Calculated properties

rMS-RPBEl gives the (100) facet of VPt4Pd2 in C2/m (8.6 Å film) (remark: doubtful: it includes the strain energy of another functional's geometry) a surface energy per unit area of 2.08 J m-2.
OFR2 predicts that a Cu dopant on a Ru site in V5RuGe2 in P-4m2 (1 in 4) has a density of electronic states g(E) within roughly 0.4 eV on either side of the Fermi level of 0.693 states/eV per atom.
r²SCAN predicts that the (110) surface of Mg4Pd5Cu in P4/mmm (8.9 Å film) has a work function φ of 4.14 eV.
rev-vdW-DF2 gives the (11-20) facet of V4SnC2Se in P-6m2 (7.7 Å film) a work function φ of 4.46 eV.
vdW-DF2 gives a neutral vacant Pb site (next to 5 Se and 1 Te) in Pb5SSe3Te in I4mm (30-atom cell, from the pure elements) (remark: doubtful: it includes the strain energy of another functional's geometry) a defect formation enthalpy ΔH_f of 2.08 eV.
r²SCAN gives NiCuS4 in C2/c a density of electronic states g(E) within roughly 0.4 eV on either side of the Fermi level of 0.491 states/eV per atom.
GGA-PBEsol predicts that Fe3Ir in R-3m has an a-axis length of 8.151 Å, a length of lattice vector c of 2.566 Å, a crystal density of 12.14 g/cm^3, a mean NN distance of 2.504 Å and a shortest interatomic distance d_min of 2.504 Å.
r²SCAN gives a neutral native F interstitial in elpasolite Rb2NaInF6 (30-atom cell, from the pure elements) a defect formation enthalpy ΔH_f of 0.63 eV.
r²SCAN gives a Cu dopant on a Rh site in V5RhSi2 in P-4m2 (1 in 4) a density of electronic states g(E) within roughly 0.4 eV on either side of the Fermi level of 0.698 states/eV per atom.
GGA-PBEsol predicts that BaScAuTe3 in Cmcm has a shear modulus (VRH average) of 19.97 GPa, a VRH-averaged elastic modulus E of 52.03 GPa, a Voigt-Reuss-Hill Poisson ratio ν_VRH of 0.303, a longitudinal acoustic velocity (polycrystalline average) of 3.119 km s⁻¹ and a v_t (polycrystal) of 1.659 km s⁻¹.
GGA-PBEsol predicts that the (110) facet of LuFeNO in P4/mmm (4.6 Å film) has a surface energy per unit area of 0.80 J m-2.
GGA-PBEsol gives an As dopant on a Te site in CsRbHgTe in F-43m (1 in 8) a total magnetization of the cell of 1 Bohr magnetons.